{"formula": "CuAl", "sg": "I41/amd, No. 141", "xc": "HSE06", "remark": "doubtful: it includes the strain energy of another functional's geometry", "enthalpy of formation [eV per atom]": -0.1, "experiment": "CuAl (C2/m): formation enthalpy -9.8 kcal/mol (298 K)"}